formula; system; method; remark; quadrupole coupling C_Q of ¹⁷O [MHz]
a-InGaZnO4 at a low density of 4.75 g/cm³; "O atom (bonded to 1 In and 2 Ga; 3.03 Å from the defect) at an O vacancy holding two H (charge +2; as one H on metal and a hydroxyl; the missing O was bonded to 2 In and 1 Zn; nearest metals In at 2.0 Å, Zn at 2.5 Å, Zn at 2.8 Å, Zn at 3.7 Å and Ga at 4.0 Å)"; LAK on r2SCAN geometries; "such values missed their lab check; a learned potential made the glass; includes a lasting rearrangement of the glass"; 4.22